TASK run on H_i in the interfacial region of Al2O3 on Si(001), 0.5 Å into the amorphous Al2O3 from interface 1, the upper (001) face of Si against Al2O3, bonded to 1 O at charge +1, bonded to 1 Al at charge -1 (remark: one site in one model; its depth differs with its charge; the same calculation in HSE06 missed its lab check) finished: ε(+1/-1) − E_VBM, Si = 0.75 eV